Cl in the asymmetric 52.2° Σ75 (3 -4 0)/(2 -11 10) boundary of a bcc Mo bicrystal, lowest configuration found in the search, areal density 5.37 solute atoms/nm² by RPBE (remark: not checked against measurements; the solute changed the boundary's structure; a lower structure may exist) → E_seg relative to the most stable site in bulk Mo, averaged per solute atom (negative if bound) -3.51 eV